{"compound": "Ba3Cd2Sb4", "space_group": "C2/m", "system": "electrons", "method": "r²SCAN + spin-orbit coupling", "remark": "The undoped crystal's own electrons and holes change the coefficient by 10 μV/K or more up to 10²⁰ per cm³ at 300 K, up to 10²⁰ at 600 K and up to 10²⁰ at 900 K, and the second set's often at heavier doping and lower temperature too. Those values hang on the overlap, and on giving electrons and holes the same relaxation time. r2SCAN can close a real gap. HSE06 gives these bands no gap", "largest ratio of power factor to scattering time at room temperature [×10¹⁰ W/(m K² s)]": 2.3, "largest ratio of power factor to scattering time at 600 K [×10¹⁰ W/(m K² s)]": 4.7, "largest ratio of power factor to scattering time at 900 K [×10¹⁰ W/(m K² s)]": 7.1}